First-principles data

MgZn$_4$S$_3$Se$_2$ [R3m], uniaxial strain ε = +3.6% along [1$\bar{1}$00]
functional: HSE06
V/N: 22.1 Å^3/atom

HfTa$_2$C$_3$ [Immm]
functional: WC
E$_{form}$: -0.88 eV/atom